Calculated properties

binary-encounter-Bethe (BEB) theory on G0W0 levels//ωB97X-D3(BJ) run on gaseous Ni(PF3)2, name: bis(trifluorophosphine)nickel (remark: not checked against measurements) finished: ⟨σ_ion v⟩ for Maxwellian electrons at kT_e = 2 eV = 4.7e-16 m³/s, ⟨σ_ion v⟩ for Maxwellian electrons at kT_e = 3 eV = 2.9e-15 m³/s, ⟨σ_ion v⟩ for Maxwellian electrons at kT_e = 5 eV = 1.6e-14 m³/s, ⟨σ_ion v⟩ for Maxwellian electrons at kT_e = 10 eV = 8.7e-14 m³/s
binary-encounter-Bethe (BEB) theory on G0W0 levels//ωB97X-D3(BJ) run on gaseous SeH(NHMe), name: hydrido(methylamido)selenium (remark: not checked against measurements) finished: ⟨σ_ion v⟩ for Maxwellian electrons at kT_e = 2 eV = 4.4e-16 m³/s, ⟨σ_ion v⟩ for Maxwellian electrons at kT_e = 3 eV = 3e-15 m³/s, ⟨σ_ion v⟩ for Maxwellian electrons at kT_e = 5 eV = 1.7e-14 m³/s, ⟨σ_ion v⟩ for Maxwellian electrons at kT_e = 10 eV = 8.1e-14 m³/s
binary-encounter-Bethe (BEB) theory on G0W0 levels//ωB97X-D3(BJ) run on gaseous thiophene (remark: not checked against measurements) finished: ⟨σ_ion v⟩ for Maxwellian electrons at kT_e = 2 eV = 5e-16 m³/s, ⟨σ_ion v⟩ for Maxwellian electrons at kT_e = 3 eV = 3.5e-15 m³/s, ⟨σ_ion v⟩ for Maxwellian electrons at kT_e = 5 eV = 2e-14 m³/s, ⟨σ_ion v⟩ for Maxwellian electrons at kT_e = 10 eV = 9.8e-14 m³/s
binary-encounter-Bethe (BEB) theory on G0W0 levels//ωB97X-D3(BJ) run on gaseous ScOCl, name: chlorooxoscandium (remark: not checked against measurements) finished: ⟨σ_ion v⟩ for Maxwellian electrons at kT_e = 2 eV = 2.9e-16 m³/s, ⟨σ_ion v⟩ for Maxwellian electrons at kT_e = 3 eV = 2.4e-15 m³/s, ⟨σ_ion v⟩ for Maxwellian electrons at kT_e = 5 eV = 1.5e-14 m³/s, ⟨σ_ion v⟩ for Maxwellian electrons at kT_e = 10 eV = 7.2e-14 m³/s